First-principles data

| compound | system | functional | remark | log10 of an upper bound on the high-pressure rate constant in s⁻¹ at 200 °C | log10 of an upper bound on the high-pressure rate constant in s⁻¹ at 300 °C | log10 of an upper bound on the high-pressure rate constant in s⁻¹ at 400 °C |
|---|---|---|---|---|---|---|
| gas-phase reaction SiI2 → SiI + I | - | a collision-limit estimate on PBE0-D3(BJ) | not checked against measurements | -14.4 | -9.1 | -5.4 |
| gas-phase reaction InCl2(dmp) → InCl2 + dmp | dmp: 3-dimethylaminopropyl | a collision-limit estimate on PBE0-D3(BJ) | not checked against measurements | -15.4 | -9.0 | -4.6 |
| gas-phase reaction HfCl → Hf + Cl | - | a collision-limit estimate on ωB97M-V//PBE0-D3(BJ) | not checked against measurements; spin-orbit coupling is treated only roughly | -37.1 | -28.0 | -21.7 |
| gas-phase reaction Ru(Me-amd)2 → Ru(Me-amd) + Me-amd | Me-amd: N,N'-dimethylacetamidinato | a collision-limit estimate on r²SCAN-D4//PBE0-D3(BJ) | not checked against measurements; a ground state's spin is unsure | -27.3 | -18.9 | -13.0 |
| the gas-phase reaction TiF3(OH) → TiF3 + OH | - | a collision-limit estimate on CCSD(T)//PBE0-D3(BJ) | not checked against measurements | -31.9 | -23.4 | -17.4 |
| gas-phase reaction LaEtCl2 → LaCl2 + Et | - | a collision-limit estimate on ωB97M(2)//PBE0-D3(BJ) | not checked against measurements | -10.7 | -5.5 | -1.8 |
| gas-phase reaction GaH2(NEt2) → GaH2 + NEt2 | - | a collision-limit estimate on CCSD(T)//PBE0-D3(BJ) | not checked against measurements | -19.3 | -12.7 | -8.0 |
| gas-phase reaction Al(NH2)(NMe2)2 → Al(NH2)(NMe2) + NMe2 | - | a collision-limit estimate on CCSD(T)//PBE0-D3(BJ) | not checked against measurements | -22.5 | -15.1 | -9.9 |
| the gas-phase reaction MoO2(acac)2 → MoO2(acac) + acac | acac: acetylacetonato | a collision-limit estimate on r²SCAN-D4//PBE0-D3(BJ) | not checked against measurements | -14.5 | -8.3 | -3.9 |
| gas-phase reaction PMe2Br → PMe2 + Br | - | a collision-limit estimate on CCSD(T)//PBE0-D3(BJ) | not checked against measurements | -15.3 | -9.7 | -5.8 |
| gas-phase reaction AsBr → As + Br | - | a collision-limit estimate on PBE0-D3(BJ) | not checked against measurements | -14.8 | -9.7 | -6.1 |
| the gas-phase reaction Mo(C4H6)(CO)4 → Mo(C4H6)(CO)3 + CO | C4H6: butadiene | a collision-limit estimate on r²SCAN-D4//PBE0-D3(BJ) | not checked against measurements | 2.6 | 5.3 | 7.2 |
| gas-phase reaction Ga(nPr)Cl2 → GaCl2 + nPr | - | a collision-limit estimate on PBE0-D3(BJ) | not checked against measurements | -12.6 | -6.9 | -3.0 |
| the gas-phase reaction TeHEt → TeH + Et | - | a collision-limit estimate on ωB97M(2)//PBE0-D3(BJ) | not checked against measurements; spin-orbit coupling is treated only roughly | -6.3 | -2.1 | 0.8 |
| gas-phase reaction SnH3(NCO) → SnH3 + NCO | - | a collision-limit estimate on r²SCAN-D4//PBE0-D3(BJ) | not checked against measurements | -22.7 | -15.7 | -10.7 |
| gas-phase reaction Al(MeCp)3 → Al(MeCp)2 + MeCp | - | a collision-limit estimate on ωB97M(2)//PBE0-D3(BJ) | not checked against measurements | -8.9 | -3.7 | 0.0 |
| gas-phase reaction Hf(OMe)3(OEt) → Hf(OMe)3 + OEt | - | a collision-limit estimate on r²SCAN-D4//PBE0-D3(BJ) | not checked against measurements | -29.7 | -20.7 | -14.4 |
| gas-phase reaction YHCl2 → YCl2 + H | - | a collision-limit estimate on r²SCAN-D4//PBE0-D3(BJ) | not checked against measurements | -15.7 | -10.1 | -6.2 |
| gas-phase reaction ZnH(OtBu) → ZnH + OtBu | - | a collision-limit estimate on CCSD(T)//PBE0-D3(BJ) | not checked against measurements | -26.2 | -18.5 | -13.1 |
| the gas-phase reaction ZrF2Cl2 → ZrFCl2 + F | - | a collision-limit estimate on r²SCAN-D4//PBE0-D3(BJ) | not checked against measurements | -53.3 | -41.0 | -32.4 |
| gas-phase reaction InMe2(iPr-amd) → InMe2 + iPr-amd | iPr-amd: N,N'-diisopropylacetamidinato | a collision-limit estimate on PBE0-D3(BJ) | not checked against measurements | -18.1 | -11.3 | -6.6 |
| gas-phase reaction GaMe2(OEt) → GaMe2 + OEt | - | a collision-limit estimate on r²SCAN-D4//PBE0-D3(BJ) | not checked against measurements | -21.9 | -14.7 | -9.6 |
| gas-phase reaction ZrMe3 → ZrMe2 + Me | - | a collision-limit estimate on ωB97M-V//PBE0-D3(BJ) | not checked against measurements; spin-contaminated; a ground state's spin is unsure | -17.4 | -11.4 | -7.2 |
| gas-phase reaction [ZnMeI]2 → 2 ZnMeI | - | a collision-limit estimate on PBE0-D3(BJ) | not checked against measurements | 9.3 | 10.5 | 11.4 |